compound	system	functional	remark	energy of the initial state relative to the neutral dangling bond alone, H2 in the gas and an electron at the conduction edge of 4H-SiC [eV]	energy of the transition state relative to the neutral dangling bond alone, H2 in the gas and an electron at the conduction edge of 4H-SiC [eV]	energy of the final state relative to the neutral dangling bond alone, H2 in the gas and an electron at the conduction edge of 4H-SiC [eV]
a C dangling bond (backed by three C, a C on a Si site of the top layer) near the interface of SiO2 on the polar faces of 4H-SiC (model 4)	0.9 Å into the 4H-SiC from interface 1, the Si face, (0001), of 4H-SiC against SiO2, total charge -1, reaction: C-H + H in a bond of the channel → bare C + H2	HSE	one path at one site in one model; the bonds that change differ from those named; this method missed its lab check	-0.96	0.83	0.38